At the r2SCAN meta-GGA level, monoclinic Ru₂Zn₆Ge [C2/m, No. 12] shows a σ_abs/V for a small spherical nanoparticle in water at λ = 400–700 nm of 13 μm²/μm³ and a σ_abs/V for a small spherical nanoparticle in water at λ = 700–1350 nm of 5.6 μm²/μm³.
At the r2SCAN meta-GGA level, orthorhombic Ta₂PtAl [Immm, No. 71] shows a σ_abs/V for a small spherical nanoparticle in water at λ = 400–700 nm of 14 μm²/μm³ and a σ_abs/V for a small spherical nanoparticle in water at λ = 700–1350 nm of 3.9 μm²/μm³.
According to r2SCAN meta-GGA, cubic MnAgAuAl [F4̄3m, No. 216] has a σ_abs/V for a small spherical nanoparticle in water at λ = 400–700 nm of 22 μm²/μm³ and a σ_abs/V for a small spherical nanoparticle in water at λ = 700–1350 nm of 4.7 μm²/μm³.
At the r2SCAN meta-GGA level, tetragonal Sr₂Ni₄Ga₃Si [P4̄m2, No. 115] shows a σ_abs/V for a small spherical nanoparticle in water at λ = 400–700 nm of 28 μm²/μm³ and a σ_abs/V for a small spherical nanoparticle in water at λ = 700–1350 nm of 5.1 μm²/μm³.
According to r2SCAN meta-GGA, orthorhombic Zr₂CuB₂ [Cmmm, No. 65] has a σ_abs/V for a small spherical nanoparticle in water at λ = 400–700 nm of 14 μm²/μm³ and a σ_abs/V for a small spherical nanoparticle in water at λ = 700–1350 nm of 8.1 μm²/μm³.
At the r2SCAN meta-GGA level, cubic MnNiPdGa [F4̄3m, No. 216] shows a σ_abs/V for a small spherical nanoparticle in water at λ = 400–700 nm of 22 μm²/μm³ and a σ_abs/V for a small spherical nanoparticle in water at λ = 700–1350 nm of 8.0 μm²/μm³.
At the r2SCAN meta-GGA level, La4Zn [I4/mmm] shows a σ_abs/V for a small spherical nanoparticle in water at λ = 400–700 nm of 16 μm²/μm³ and a σ_abs/V for a small spherical nanoparticle in water at λ = 700–1350 nm of 4.0 μm²/μm³.
At the r2SCAN meta-GGA level, Mg8SnBi2 [C2/m] shows a σ_abs/V for a small spherical nanoparticle in water at λ = 400–700 nm of 11 μm²/μm³ and a σ_abs/V for a small spherical nanoparticle in water at λ = 700–1350 nm of 4.0 μm²/μm³.
At the r2SCAN meta-GGA level, tetragonal Ba₂ScPd₃As₄ [P4̄m2, No. 115] shows a σ_abs/V for a small spherical nanoparticle in water at λ = 400–700 nm of 15 μm²/μm³ and a σ_abs/V for a small spherical nanoparticle in water at λ = 700–1350 nm of 11 μm²/μm³.
At the r2SCAN meta-GGA level, trigonal Y₂AuGa₃ [P3m1, No. 156] shows a σ_abs/V for a small spherical nanoparticle in water at λ = 400–700 nm of 12 μm²/μm³ and a σ_abs/V for a small spherical nanoparticle in water at λ = 700–1350 nm of 3.2 μm²/μm³.
According to r2SCAN meta-GGA, tetragonal Ni₂RhZn [I4/mmm, No. 139] has a σ_abs/V for a small spherical nanoparticle in water at λ = 400–700 nm of 14 μm²/μm³ and a σ_abs/V for a small spherical nanoparticle in water at λ = 700–1350 nm of 3.5 μm²/μm³.
According to r2SCAN meta-GGA, tetragonal HfPd₉Sn₂ [P4/mmm, No. 123] has a σ_abs/V for a small spherical nanoparticle in water at λ = 400–700 nm of 13 μm²/μm³ and a σ_abs/V for a small spherical nanoparticle in water at λ = 700–1350 nm of 3.0 μm²/μm³.
According to r2SCAN meta-GGA, tetragonal Ti₅SiB₂ [I4/mcm, No. 140] has a σ_abs/V for a small spherical nanoparticle in water at λ = 400–700 nm of 14 μm²/μm³ and a σ_abs/V for a small spherical nanoparticle in water at λ = 700–1350 nm of 5.6 μm²/μm³.
At the r2SCAN meta-GGA level, tetragonal Fe₂RhPt [P4/mmm, No. 123] shows a σ_abs/V for a small spherical nanoparticle in water at λ = 400–700 nm of 8.0 μm²/μm³ and a σ_abs/V for a small spherical nanoparticle in water at λ = 700–1350 nm of 2.7 μm²/μm³.
According to r2SCAN meta-GGA, orthorhombic Sr₄IrZn₃ [Pmm2, No. 25] has a σ_abs/V for a small spherical nanoparticle in water at λ = 400–700 nm of 30 μm²/μm³ and a σ_abs/V for a small spherical nanoparticle in water at λ = 700–1350 nm of 7.8 μm²/μm³.
According to r2SCAN meta-GGA, orthorhombic PdPtGe₂ [Pmc2₁, No. 26] has a σ_abs/V for a small spherical nanoparticle in water at λ = 400–700 nm of 13 μm²/μm³ and a σ_abs/V for a small spherical nanoparticle in water at λ = 700–1350 nm of 5.6 μm²/μm³.
At the r2SCAN meta-GGA level, orthorhombic Fe₃Rh [Immm, No. 71] shows a σ_abs/V for a small spherical nanoparticle in water at λ = 400–700 nm of 13 μm²/μm³ and a σ_abs/V for a small spherical nanoparticle in water at λ = 700–1350 nm of 5.1 μm²/μm³.
According to r2SCAN meta-GGA, orthorhombic Mg₂Pd₂In [Fdd2, No. 43] has a σ_abs/V for a small spherical nanoparticle in water at λ = 400–700 nm of 19 μm²/μm³ and a σ_abs/V for a small spherical nanoparticle in water at λ = 700–1350 nm of 4.0 μm²/μm³.
According to r2SCAN meta-GGA, tetragonal Zr₅Ni₂Ir [I4/mcm, No. 140] has a σ_abs/V for a small spherical nanoparticle in water at λ = 400–700 nm of 13 μm²/μm³ and a σ_abs/V for a small spherical nanoparticle in water at λ = 700–1350 nm of 4.1 μm²/μm³.
At the r2SCAN meta-GGA level, tetragonal FeNi₂Ir [P4/mmm, No. 123] shows a σ_abs/V for a small spherical nanoparticle in water at λ = 400–700 nm of 10 μm²/μm³ and a σ_abs/V for a small spherical nanoparticle in water at λ = 700–1350 nm of 3.4 μm²/μm³.
At the r2SCAN meta-GGA level, hexagonal LaPtGe [P6̄m2, No. 187] shows a σ_abs/V for a small spherical nanoparticle in water at λ = 400–700 nm of 21 μm²/μm³ and a σ_abs/V for a small spherical nanoparticle in water at λ = 700–1350 nm of 7.0 μm²/μm³.
According to r2SCAN meta-GGA, orthorhombic Li₄Yb(BO₃)₂ [Pnnm, No. 58] has a σ_abs/V for a small spherical nanoparticle in water at λ = 400–700 nm of 5.7 μm²/μm³ and a σ_abs/V for a small spherical nanoparticle in water at λ = 700–1350 nm of 2.4 μm²/μm³.
At the r2SCAN meta-GGA level, cubic HfRhIrIn [F4̄3m, No. 216] shows a σ_abs/V for a small spherical nanoparticle in water at λ = 400–700 nm of 12 μm²/μm³ and a σ_abs/V for a small spherical nanoparticle in water at λ = 700–1350 nm of 6.9 μm²/μm³.
At the r2SCAN meta-GGA level, Mg5Al2 [C2/m] shows a σ_abs/V for a small spherical nanoparticle in water at λ = 400–700 nm of 4.7 μm²/μm³ and a σ_abs/V for a small spherical nanoparticle in water at λ = 700–1350 nm of 1.5 μm²/μm³.